hafnium oxide HfO2 in Pca2_1, substitutional fluorine on the oxygen site paired with substitutional lanthanum on the hafnium site, charge -1, spin 1/2, on the O site with 3 Hf at a mean 2.10 Å, about C1 symmetry, nucleus: Hf with 7 O at 2.03 to 2.26 Å, 5.74 Å from the atom with the most spin
functional: DD-PBE0 on HSE06 geometries
remark: hardly checked against measurements for such a metal; this charge is never the stable one; the electron may be partly the host's own; the orbital term is left out, and may be large; the isotropic part lacks core polarization
isotropic ¹⁷⁷Hf hyperfine coupling a: 15.6 MHz
axial ¹⁷⁷Hf hyperfine coupling b (A∥ = a + 2b): 0.42 MHz